Compound  Space group  Method  Result
bismuth oxide  #144  r2SCAN  net magnetic moment 0.0 μB per atom
TiRuTeO7  P63mc  r2SCAN+rVV10  largest atomic moment 1.13 μB; magnetisation 0.00 T; lead of parallel spins over the best other order -25 meV per magnetic atom
AgGaSiO$_{5}$  #1  r2SCAN  density 3.64 g/cm³; energy above competing phases 90 meV/atom; cohesive energy 4.83 eV/atom
GaTi$_{4}$O$_{8}$  #8  r2SCAN+U  formation energy -3.0 eV per atom
Pd$_{5}$Hg$_{8}$Te$_{2}$  #115  r2SCAN+rVV10  formation energy -0.2 eV per atom
SrSn$_{2}$Se$_{5}$  #193  r2SCAN  volume 29 Å³ per atom
Sc$_{3}$AlN  #221  SCAN  calculated band gap 0.0 eV
AgZn$_{2}$InSe$_{4}$  #164  r2SCAN+rVV10  formation energy -0.6 eV per atom